Simulation summary

PBE+U gives O$_6$Sr$_2$TiZr (P4/mmm) (remark: doubtful) a hole effective mass m$_h$* harmonically averaged over directions of 1.291 m0. r²SCAN+rVV10 predicts that orthorhombic SiSe2 (Ibam) (+0.75% biaxial strain in the (001) plane) has a hole effective mass m$_h$* harmonically averaged over directions of 1.327 m0, a strain-induced change in total energy of 0.077 meV atom⁻¹ and a mean in-plane stress (negative in compression) of 0.181 GPa. DFT (PBE) predicts that Pb$_5$S$_2$Se$_3$ (R-3m) (+0.5% strain applied along the [11-20] axis) (remark: doubtful) has a hole effective mass m$_h$* harmonically averaged over directions of 0.138 m0. r2SCAN meta-GGA gives GeSb2Se2Te2 (R3m) (remark: doubtful: the gap is so narrow that the bands may be inverted) a hole effective mass m$_h$* harmonically averaged over directions of 0.078 m0. r2SCAN meta-GGA gives Ge$_2$O$_6$SiZr (P4/mmm) (same cell size and shape as Ge$_2$ZrTiO$_6$) (remark: doubtful) a hole effective mass m$_h$* harmonically averaged over directions of 1.605 m0. GLLB-SC gives AlInSe$_2$ (Cm) (-1% strain applied along the [100] axis) a hole effective mass m$_h$* harmonically averaged over directions of 0.391 m0. DFT-LDA gives GaN (P63/mmc) a hole effective mass m$_h$* harmonically averaged over directions of 1.575 m0. In the lab, GaN (wurtzite, P63mc) shows a hole mass of 0.8 m_e. PBEsol+D3(BJ) predicts that kyawthuite (BiO$_4$Sb) (shear strain of +1.2% between the [010] and [001] directions) (remark: doubtful) has a hole effective mass m$_h$* harmonically averaged over directions of 2.086 m0. mBJ predicts that Li2PtF6 (P42/mnm) (+1% biaxial strain in the (001) plane) (remark: doubtful) has a hole effective mass m$_h$* harmonically averaged over directions of 9.257 m0. DFT (PBE) predicts that a two-dimensional crystal of Al$_2$GaInSe$_6$ (biaxial in-plane strain ε = +2.4%) has a hole effective mass m$_h$* harmonically averaged over directions of 0.573 m0, a strain-induced change in total energy of 8.843 meV atom⁻¹ and an average in-plane stress (tensile positive) of 2.079 N/m. LAK predicts that As$_5$B$_2$Ga$_2$In (I-4m2) has a hole effective mass m$_h$* harmonically averaged over directions of 0.150 m0. DFT (PBE) gives CaHfO2 (R3m) a hole effective mass m$_h$* harmonically averaged over directions of 1.294 m0.